First-principles data

gas-phase ligand exchange Ni(CH2CHCH2)Cp + Al(CH3)2Cl → NiCpCl + Al(CH2CHCH2)(CH3)2 by PBE0-D3(BJ)//ωB97X-D3(BJ) (remark: not checked against measurements; spin-contaminated) → relative enthalpy ΔH of the singlet TS in step 1 of 2 at 298 K (separated reactants as zero) 4.5 kJ/mol
the gas-phase oxygen transfer CoCp(CO) + N2O → CoOCp(CO) + N2 by PW6B95-D3(BJ)//ωB97X-D3(BJ) (remark: the same calculation in ωB97M-V missed its lab check on activation energies; part of the path wasn't followed, so the barrier may be higher) → H(TS) − H(separated reactants) at 298 K for triplet step 1 of 2 87.0 kJ/mol
homogeneous gas reaction MoO2I2 + NH3 → Mo(NH2O)(OH)I2 (addition route) by CCSD(T)//ωB97X-D3(BJ) (remark: not checked against measurements; part of the path wasn't followed, so the barrier may be higher; its basis overbinds saddles with such heavy atoms, so the barrier is probably too low) → H(TS) − H(separated reactants) at 298 K for triplet step 1 of 2 299.1 kJ/mol
gas-phase ligand exchange Rh(acac)(cod) + Zn(C2H5)2 → Rh(C2H5)(cod) + Zn(C2H5)(acac), acac: acetylacetonate, cod: 1,5-cyclooctadiene by r2SCAN-D4//ωB97X-D3(BJ) (remark: not checked against measurements; the saddle lies below the separated products; part of the path wasn't followed, so the barrier may be higher) → ΔH‡(298 K) from separated reactants on the singlet surface 6.2 kJ/mol